DFT results

## AlB2-type ZrB2 (P6/mmm), dilute Sc solute
DFT-r2SCAN results
solution energy of Sc on the Zr site: -3.15 eV
ΔH_sol(Sc on Zr site) at saturation: -0.33 eV
change in supercell volume on replacing one zirconium atom with scandium: -1.0 Å3